1. gaseous Mo(PH3), name: (phosphine)molybdenum: CCSD(T)//ωB97X-D3(BJ) (remark: not checked against measurements; the ion is at best metastable) VDE (anion) 0.52 eV
2. β-Ga₂O₃ (C2/m) with 2.78% I occupancy of the O sublattice (N_I = 1.6×10²¹ cm⁻³), periodic array of neutral dopants, site beside 3 Ga (1 of them tetrahedral), at the undoped r2SCAN lattice, no spin-orbit coupling: HSE06 on r2SCAN geometries (remark: not checked against measurements; forms that distort the whole host were lower; the Fermi level is uncertain) EF − EC 1.441 eV
3. heavily Ga-doped 4H-SiC (P6_3mc) with 6.25% substitution on the C sublattice (3.0×10²¹ cm⁻³), periodic array of neutral dopants, site beside 4 Si (hexagonal), at the undoped r2SCAN lattice, site symmetry 3m, no spin-orbit coupling: HSE06 on r2SCAN geometries (remark: not checked against measurements; another form is close in energy, and other methods may prefer it; the valence band edge is ill-defined) calculated mean energy of the lowest minority-spin Ga p level in the gap (above the valence band edge) 0.31 eV, calculated bottom of the lowest minority-spin Ga p level in the gap (above the valence band edge) -0.080 eV, calculated top of the lowest minority-spin Ga p level in the gap (above the valence band edge) 0.56 eV, filling of the lowest minority-spin Ga p level in the gap 100 %, share on Ga of the lowest minority-spin Ga p level in the gap 30 %
4. HfO2 in Pca21, Pb on Hf's site: r2SCAN with HSE06 band edges (remark: a further charge may be stable) most positive thermodynamically stable charge state 0.00 e, q_min (lowest stable charge state) -2 e